First-principles data

Formula  Space group  Method  Result
Zr2TiSi3O12  P2  PBEsol  average distance between Ti and its 4 nearest neighbours 1.803 angstrom; average distance between Zr and its 4 nearest neighbours 1.978 angstrom
TiSiN2O  Cc  PBEsol  average distance between Ti and its 4 nearest neighbours 1.883 angstrom
TiHf2Si3O12  P2  PBEsol  average distance between Ti and its 4 nearest neighbours 1.804 angstrom; average distance between Hf and its 4 nearest neighbours 1.960 angstrom